DFT results

PBE0-D3(BJ)//ωB97X-D3(BJ) predicts that the gas-phase ion-pair formation e⁻ + NHEt → MeCH=NH⁺ + H⁻ + e⁻ (parent molecule: ethylaminyl radical) (remark: not checked against measurements) has a thermochemical threshold energy at 0 K of 9.88 eV.
ωB97M-V//ωB97X-D3(BJ) predicts that the gas-phase dissociative electron attachment e⁻ + ZrF(NH2) → ZrF⁻ + NH2 (remark: not checked against measurements; a ground state's spin is unsure) has a thermochemical threshold energy at 0 K of 3.41 eV.
r2SCAN on r2SCAN+rVV10 geometries gives an O atom (bonded to S, and to Si of the surface) of intact adsorbed SOCl2 on unpassivated silicon (100) in the p(2×2) tilted-dimer structure (adsorption density 0.85 nm⁻²) (remark: at best metastable, as a reacted form is lower; a bond of the surface opens; less sure, as electrons probably drifted into a level that the hole pulls down) a Bader charge of O (with the core hole, counting its charge) of -0.84 e and an adsorbate's gain of Bader electrons with the core hole (which overstates the charge transfer) of 0.42.
LAK on r2SCAN geometries gives an O atom (bonded to 1 Ga and 2 Zn; 3.86 Å from the defect) at an O vacancy (charge +2; the missing O was bonded to 3 In and 1 Zn; nearest metals In at 2.1 Å, Zn at 2.1 Å, In at 2.3 Å, In at 2.7 Å and In at 3.3 Å) in In-Ga-Zn oxide (amorphous, 2:1:2 metal atomic ratio) (remark: such values missed their lab check; a learned potential made the glass) a quadrupole coupling C_Q of ¹⁷O of 2.24 MHz.
r2SCAN gives tetragonal P42/nmc Hf0.5Zr0.5O2 (lattice-matched to the polar phase's (101) plane under +2% biaxial strain, own minimum-energy orientation, cation disorder from a single Hf16Zr16O64 SQS) (remark: the same calculation in r2SCAN+rVV10 missed its lab check; the tetragonal cell is distorted, and is tetragonal only on average) a mean static permittivity (at fixed strain) of 35.3, a static permittivity normal to the film (at fixed strain, with its fourfold axis at about 45° to the film's normal) of 30.6, a lowest principal static permittivity (at fixed strain) of 18.7, a middle principal static permittivity (at fixed strain) of 42.4 and a highest principal static permittivity (at fixed strain) of 44.9.
optB88-vdW//rev-vdW-DF2 predicts that SiH3OC(CH3)(CHC(CH3)(O))* → SiH2OC(CH3)(CHC(CH3)(O))* + H* on Si-terminated NiSi2(111) (remark: the same calculation in rev-vdW-DF2 missed its lab check; a lower, chelated state may have been missed) has an activation barrier from the adsorbed reactant of 0.82 eV.
transition-state theory on r2SCAN+rVV10 gives the reaction Ru(tmm)(CO)3 → Ru(tmm)(CO)2* + CO (Ru(tmm)(CO)3 = tricarbonyl(trimethylenemethane)ruthenium) at a full inhibitor layer of (3-aminopropyl)triethoxysilane (bound by APTES + H* → SiC7H18NO2* + C2H6O; 1.4 per nm²), less one molecule per cell, on amorphous SiO2 film surface with an areal OH density of 4.1/nm² (1.45 nm² slab cell, gas phase at 10 Pa) (remark: not checked against measurements; one patch of a glass that a learned potential made; the slab has a lower form; with estimated vibrations) a log10 of the net rate per site in s⁻¹, ignoring competing reactions (150 °C) of -14.3, a log10 of the net rate per site in s⁻¹, ignoring competing reactions (250 °C) of -11.9 and a log10 of the net rate per site in s⁻¹, ignoring competing reactions (350 °C) of -10.2.
LDA gives ZrO2, polar orthorhombic phase (Pca21) ((111) film, biaxial strain ε = 0%, lowest-lying unconstrained +P to −P path found, 32 f.u.) (remark: not checked against measurements) a switching barrier of 39.4 meV per formula unit.